We ran rVV10 on MgBrAt (space group C2/m) and found that its lowest optical phonon frequency at Γ (imaginary shown as negative) is 43.53 cm⁻¹. When Ti3NbRu4 (space group P4/mmm) is calculated with GGA-PBEsol, the lowest optical phonon frequency at Γ (imaginary shown as negative) is 81.93 cm⁻¹. We ran PET-OMAD-S (machine-learned potential) on Sc2HfCu (space group P4/mmm) and found that its lowest optical phonon frequency at Γ (imaginary shown as negative) is 102.0 cm⁻¹. When PbMgS₂ (space group R-3m) is calculated with PET-OMat-S (machine-learned potential), the lowest optical phonon frequency at Γ (imaginary shown as negative) is 76.74 cm⁻¹. We ran GGA-PBEsol on Cu₃Ir (space group P6₃/mmc) and found that its lowest optical phonon frequency at Γ (imaginary shown as negative) is 60.46 cm⁻¹. When AlPdMgBa (space group R3m) is calculated with MACE-MPA-0 (machine-learned potential), the lowest optical phonon frequency at Γ (imaginary shown as negative) is 63.61 cm⁻¹. When InCuBa₃ (space group C2/m) is calculated with GGA-PBEsol, the lowest optical phonon frequency at Γ (imaginary shown as negative) is 27.09 cm⁻¹. We ran MACE-MPA-0 (machine-learned potential) on Sc5AsSe5 (space group C2/m) and found that its lowest optical phonon frequency at Γ (imaginary shown as negative) is 68.46 cm⁻¹. We ran GGA-PBEsol on Fe4CoPdNi2 (space group I4mm) and found that its lowest optical phonon frequency at Γ (imaginary shown as negative) is 129.0 cm⁻¹. When BiNa₂Fr (space group Pmmn) is calculated with PET-MAD-S 1.6 (machine-learned potential), the lowest optical phonon frequency at Γ (imaginary shown as negative) is 22.34 cm⁻¹. We ran GGA-PBEsol on AlTi₄Sb (space group C2/m) and found that its lowest optical phonon frequency at Γ (imaginary shown as negative) is 136.7 cm⁻¹. We ran SevenNet-0+D3(BJ) (machine-learned potential) on W2Mo3S10 (space group Cm) and found that its lowest optical phonon frequency at Γ (imaginary shown as negative) is 49.09 cm⁻¹.